First-principles data

| Formula | Space group | Functional | Remark | ΔE_f [eV atom⁻¹] |
|---|---|---|---|---|
| BeAg2SiTe4 | I-42m | LDA | doubtful: it includes the strain energy of another functional's geometry | -0.03 |
| tetragonal Li2HgSiTe4 | I-42m | PET-OMat-S (machine-learned potential) | - | -0.46 |